{"compound": "triclinic Mg2BeHgZn2TeS5", "space_group": "No. 1", "method": "HSE06", "theoretical band-gap energy [eV]": 2.50}